{"formula": "amorphous In-Ga-Zn-O (In:Ga:Zn = 2:1:3)", "case": "O atom (bonded to 1 In, 1 Ga and 2 Zn; 2.88 Å from the defect) at an O vacancy (charge 0; the missing O was bonded to 2 In and 2 Zn; nearest metals Zn at 1.6 Å, In at 1.7 Å, In at 2.4 Å, Zn at 2.4 Å and Zn at 3.7 Å)", "xc": "LAK on r²SCAN geometries", "remark": "such values missed their lab check; a learned potential made the glass", "quadrupole coupling C_Q of ¹⁷O [MHz]": -3.38}
{"formula": "vacancy-compensated P21/c HfO2 with 12.5 cation% Al and 3.12% of the O sites empty (dopants filling adjacent cation layers in sequence, layer normal along c of the polar phase)", "case": "stress-free, Hf28Al4O62 cell", "xc": "HSE06", "remark": "not checked against measurements", "shortest edge of the pseudocubic cell [Å]": 5.080, "middle edge of the pseudocubic cell [Å]": 5.125, "longest edge of the pseudocubic cell [Å]": 5.311}
{"formula": "ion-pair production in the gas phase (e + IrOCl4 → IrOCl3⁺ + Cl⁻ + e)", "xc": "r²SCAN-D4//ωB97X-D3(BJ)", "remark": "not checked against measurements", "thermochemical threshold energy at 0 K [eV]": 7.75}
{"formula": "the gas-phase dissociation SnHI2⁻ → SnHI + I⁻", "xc": "ωB97M-V//ωB97X-D3(BJ)", "remark": "not checked against measurements", "dissociation energy at 0 K [eV]": 1.72}